First-principles data

crystal	space group	system	method	remark	substitution energy [eV]
potassium metathioborate	#167	cesium-for-potassium substitution, on 1 of 6 sublattice sites	r2SCAN+rVV10	doubtful: it includes the strain energy of another functional's geometry	0.03
intermetallic CaLa₃Pt₈	#8	potassium-for-lanthanum substitution (next to 1 Ca, 3 La and 12 Pt), on 1 of 9 sublattice sites	PBEsol	-	2.35
intermetallic ScCoGa₃	#221	silicon-for-gallium substitution (14-fold site), on 1 of 18 sublattice sites	PBEsol	-	-0.05
tin indium oxide SnInO₄	#119	lead-for-tin substitution, on 1 of 5 sublattice sites	PET-MAD-S 1.6 (machine-learned potential)	-	2.69
L12 NbRu₃	-	cadmium-for-niobium substitution, on 1 of 8 sublattice sites	r2SCAN+SOC	doubtful	2.92
magnesium iridium gallium boride Mg₂Ir₅GaB₂	#127	zinc-for-gallium substitution, on 1 of 4 sublattice sites	r2SCAN	-	0.71
ordered Cs₁.₅Rb₀.₅S	#115	selenium-for-sulfur substitution, on 1 of 16 sublattice sites	r2SCAN	-	-0.10
ordered Cd₀.₂₅Hg₀.₇₅Se₀.₂₅Te₀.₇₅	#160	bromine-for-selenium substitution, on 1 of 4 sublattice sites	LDA	doubtful: it includes the strain energy of another functional's geometry	-0.10
AsB₄PSb₂	#25	tellurium-for-arsenic substitution, on 1 of 8 sublattice sites	HSE06	doubtful: it includes the strain energy of another functional's geometry	2.24
S₂SeY₄	#166	bromine-for-sulfur substitution, on 1 of 8 sublattice sites	r2SCAN	-	2.41
ordered Ga₀.₇₅Al₀.₂₅Se₀.₆₂₅S₀.₃₇₅	#156	tellurium-for-sulfur substitution (site 2 of 3), on 1 of 9 sublattice sites	HSE06+D3(BJ)	doubtful: it includes the strain energy of another functional's geometry	0.89
hafnium selenide Hf₅Se₄	#87	bromine-for-selenium substitution, on 1 of 12 sublattice sites	HSE06	-	1.56